First-principles data

[DFT (r2SCAN)] Be3SiS5 (P63mc), (10-10) surface: surface energy = 0.09 J/m2
[DFT (r2SCAN)] (101) ZrNb3Mn4Si4 surface (No. 6): surface energy = 2.44 J/m2
[DFT (r2SCAN)] (1-10) CsK4BaMg8Ga8(NO)F48·2H2O surface (No. 1) (remark: may be polar): surface energy = 0.59 J/m2
[DFT (r2SCAN)] (001) SrMn2ScAsO3 surface (No. 107) (remark: may be polar): surface energy = 1.19 J/m2
[DFT (r2SCAN)] (114) Fe3Si4B surface (No. 140): surface energy = 1.29 J/m2
[r2SCAN+rVV10] Cu2FeAlTe4 (P-4m2), (101) surface (remark: may be polar): surface energy = 0.49 J/m2
[DFT (r2SCAN)] Mn2Co4SbAs (P4/mmm), (111) surface: surface energy = 1.67 J/m2
[DFT (r2SCAN)] (101) Co4(CN2)N3 surface (No. 115): surface energy = 1.11 J/m2
[DFT (r2SCAN)] (110) MnFeCoGe surface (No. 216): surface energy = 1.74 J/m2
[r2SCAN+D4] (0001) Sb2SeBr surface (No. 166): surface energy = 0.12 J/m2
[DFT (r2SCAN)] (10-13) hcp Fe surface (No. 194) (remark: perhaps lowered by a distortion): surface energy = 1.72 J/m2 [measured: Fe (bcc, Im-3m): mean surface energy = 2.1 J/m²]
[DFT (r2SCAN)] (2-10) ordered TlSbSe0.5S1.5 surface (No. 2): surface energy = 0.12 J/m2
[DFT (r2SCAN)] (011) Nb2V4O9 surface (No. 1): surface energy = 1.39 J/m2
[DFT (r2SCAN)] (114) Mn4Ir3Ga surface (No. 119): surface energy = 1.78 J/m2
[DFT (r2SCAN)] (311) TiMoFe4 surface (No. 216): surface energy = 2.60 J/m2
[DFT (r2SCAN)] Pt3Si (I4/mcm), (101) surface: surface energy = 1.37 J/m2
[DFT (r2SCAN)] (001) MgB6H5 surface (No. 74): surface energy = 0.28 J/m2
[DFT (PBEsol)] (311) NbV2In surface (No. 225): surface energy = 2.31 J/m2
[DFT (r2SCAN)] (112) Co3B surface (No. 63): surface energy = 2.57 J/m2
[r2SCAN+rVV10] (112) LiCa2BiO surface (No. 123): surface energy = 0.92 J/m2
[r2SCAN+rVV10] LaAsS (Pnma), (100) surface: surface energy = 0.86 J/m2
[DFT (r2SCAN)] (110) Fe6CoPt surface (No. 200): surface energy = 2.32 J/m2
[DFT (r2SCAN)] (100) Bi2RuO6 surface (No. 2) (remark: may be polar): surface energy = 0.73 J/m2
[DFT (r2SCAN)] (011) BiCr2O5 surface (No. 14) (remark: may be polar): surface energy = 1.14 J/m2
[DFT (r2SCAN)] (111) Ti2VGa surface (No. 123): surface energy = 1.91 J/m2
[DFT (PBEsol)] (110) Rh2Si surface (No. 225): surface energy = 2.10 J/m2
[r2SCAN+rVV10] (112) LaTaON2 perovskite surface (No. 74): surface energy = 1.84 J/m2
[DFT (r2SCAN)] (111) PdPt9 surface (No. 83): surface energy = 1.89 J/m2
[DFT (PBEsol)] (210) B20 MnSi surface: surface energy = 2.60 J/m2
[r2SCAN+D4] (131) La4SbO4I surface (No. 65): surface energy = 0.75 J/m2
[DFT (r2SCAN)] zavaritskite (BiOF), (001) facet (remark: may be polar): surface energy = 2.07 J/m2
[DFT (r2SCAN)] (10-12) Th2NiP2 surface (No. 194), nonmagnetic calculation: surface energy = 1.48 J/m2